Simulation summary

WC gives a (111) slab of Pt3 Rh1 (No. 221) (6.7 Å thin film) a DOS near EF (about ±0.2 eV) of 2.304 states/eV per atom. PBEsol predicts that the (11-20) surface of LaNiCuGa (R3m) (8.4 Å film) has a DOS near EF (about ±0.2 eV) of 0.780 states/eV per atom. LDA gives a (110) slab of Cu2 Ga1 Zr1 (No. 225) (6.5 Å thin film) a DOS near EF (about ±0.2 eV) of 0.617 states/eV per atom. r²SCAN gives a (101) slab of Al4 Au1 Pd1 (No. 123) (10.3 Å thin film) a DOS near EF (about ±0.2 eV) of 0.365 states/eV per atom. PBEsol gives a (10-10) slab of Al3 Cr1 La2 (No. 194) (4.9 Å thin film) a DOS near EF (about ±0.2 eV) of 0.835 states/eV per atom, a spin polarization around the Fermi energy of 19.07 % and a maximum spin magnetic moment on a single atom of 3.121 Bohr magnetons. HISS predicts that the (100) surface of Ru4NiSi5 (C2/m) (11.7 Å film) has a DOS near EF (about ±0.2 eV) of 0.248 states/eV per atom. r2SCAN+SOC predicts that a (110) slab of In2 La2 Pd1 (No. 12) (11.2 Å thin film) has a DOS near EF (about ±0.2 eV) of 0.776 states/eV per atom. HSE06 gives a (11-20) slab of C1 Hf3 N2 Zr1 (No. 160) (6.4 Å thin film) a DOS near EF (about ±0.2 eV) of 0.393 states/eV per atom. PBEsol predicts that Co3Si (Pm-3m) has a DOS near EF (about ±0.2 eV) of 1.376 states/eV per atom, a mean magnitude of the group velocity on the Fermi surface of 1.929 10⁵ m/s, a spin polarization around the Fermi energy of -33.88 % and a maximum spin magnetic moment on a single atom of 0.371 Bohr magnetons. PBEsol gives a (100) slab of Pd4 Si4 Sr1 (No. 87) (8.3 Å thin film) a DOS near EF (about ±0.2 eV) of 0.294 states/eV per atom. HSEsol predicts that a film with its surfaces parallel to the (100) planes of Ba1 Ge3 Pd1 (approximately 9 Å thick, with Rh on the outermost Pd sites) has a DOS near EF (about ±0.2 eV) of 0.501 states/eV per atom. SG4 predicts that a (10-10) slab of Mo3 Nb2 W4 (No. 164) (7.8 Å thin film) has a DOS near EF (about ±0.2 eV) of 0.842 states/eV per atom. LDA gives O1 P1 Rh1 Y1 (No. 129) a DOS near EF (about ±0.2 eV) of 0.509 states/eV per atom. PBEsol predicts that a film with its surfaces parallel to the (001) planes of Al2 Cr1 (approximately 12 Å thick, with Mg on the outermost Al sites) has a DOS near EF (about ±0.2 eV) of 0.664 states/eV per atom, a spin polarization around the Fermi energy of 14.23 % and a maximum spin magnetic moment on a single atom of 2.917 Bohr magnetons. PBEsol gives the (11-20) surface of kotulskite (PdTe) (P63/mmc) (10.4 Å film) a DOS near EF (about ±0.2 eV) of 0.585 states/eV per atom. r²SCAN gives a (11-20) slab of Au1 Hf4 N2 Zn1 (No. 187) (6.4 Å thin film) a DOS near EF (about ±0.2 eV) of 0.630 states/eV per atom. BLYP predicts that a (001) slab of As1 Ta1 Te1 (No. 71) (6.4 Å thin film) (remark: doubtful) has a DOS near EF (about ±0.2 eV) of 0.614 states/eV per atom. HISS+SOC predicts that a (10-10) film of Ta2NbP3 (about 10 Å thick ({11-20} on the underlying hexagonal axes)) has a DOS near EF (about ±0.2 eV) of 0.239 states/eV per atom. SOGGA predicts that the (100) surface of Mg3WRh4 (I4/mmm) (10.9 Å film) has a DOS near EF (about ±0.2 eV) of 0.480 states/eV per atom. r²SCAN gives Ag1 Cu1 W1 (No. 107) a DOS near EF (about ±0.2 eV) of 0.538 states/eV per atom and a mean magnitude of the group velocity on the Fermi surface of 5.361 10⁵ m/s. r²SCAN predicts that a (100) film of Ti3PdAl2 (about 10 Å thick ({110} on the underlying tetragonal axes)) has a DOS near EF (about ±0.2 eV) of 1.194 states/eV per atom. PBEsol gives Co3Ni2 (R-3m) a DOS near EF (about ±0.2 eV) of 1.122 states/eV per atom, a spin polarization around the Fermi energy of -72.06 % and a maximum spin magnetic moment on a single atom of 1.669 Bohr magnetons. WC gives the (11-20) surface of Rh3NiAl6 (P3m1) (8.2 Å film) (remark: doubtful) a DOS near EF (about ±0.2 eV) of 0.537 states/eV per atom. PBEsol gives the (100) surface of Zr2TiN (Immm) (6.6 Å film) a DOS near EF (about ±0.2 eV) of 1.199 states/eV per atom. LDA gives the (11-20) surface of YScAsTe (R3m) (10.0 Å film) a DOS near EF (about ±0.2 eV) of 0.444 states/eV per atom. BEEF-vdW gives Ti3Ru (Fm-3m) a DOS near EF (about ±0.2 eV) of 1.266 states/eV per atom, a mean magnitude of the group velocity on the Fermi surface of 2.961 10⁵ m/s, a spin polarization around the Fermi energy of -15.80 % and a maximum spin magnetic moment on a single atom of 1.061 Bohr magnetons. SCAN+rVV10 gives the (110) surface of CaIr2Sn2 (P4/nmm) (4.4 Å film) (remark: doubtful) a DOS near EF (about ±0.2 eV) of 0.494 states/eV per atom. PBEsol predicts that a (11-20) slab of As1 C2 Cr4 Ge1 (No. 187) (5.9 Å thin film) has a DOS near EF (about ±0.2 eV) of 0.819 states/eV per atom, a spin polarization around the Fermi energy of 27.70 % and a maximum spin magnetic moment on a single atom of 1.691 Bohr magnetons. r²SCAN predicts that a (110) slab of Au1 Ir2 Zn3 (No. 123) (6.5 Å thin film) has a DOS near EF (about ±0.2 eV) of 0.517 states/eV per atom. r²SCAN predicts that Co1 Pt2 Rh1 (No. 166) has a DOS near EF (about ±0.2 eV) of 1.130 states/eV per atom, a mean magnitude of the group velocity on the Fermi surface of 3.795 10⁵ m/s, a spin polarization around the Fermi energy of -24.09 % and a maximum spin magnetic moment on a single atom of 2.156 Bohr magnetons. HSE06 gives Sc2InSe (P63/mmc) a DOS near EF (about ±0.2 eV) of 0.467 states/eV per atom. SCAN+rVV10 predicts that the (100) surface of Ti2Co (I4/mcm) (11.6 Å film) has a DOS near EF (about ±0.2 eV) of 1.211 states/eV per atom.